| compound | symmetry | functional | energy above the convex hull [meV atom⁻¹] | cohesive energy per atom [eV atom⁻¹] | crystallographic density D_x [g cm⁻³] |
|---|---|---|---|---|---|
| C16H18Cl2N2OZn | No. 2 | r2SCAN+rVV10 | 174 | 4.75 | 1.58 |